Calculated properties

LaCoGe6 (space group P4/mmm, tetragonal); r²SCAN+rVV10; atomic volume: 19 A^3/atom
IrAu5 (space group Cmmm); SevenNet-0 (machine-learned potential); GH: 15.91 GPa; polycrystalline Young's modulus (Hill): 46.15 GPa; Voigt-Reuss-Hill Poisson ratio ν_VRH: 0.451; longitudinal sound velocity vl (polycrystalline): 3.077 km/s; polycrystalline transverse sound velocity: 0.921 km/s; θD from elastic constants: 120.7 K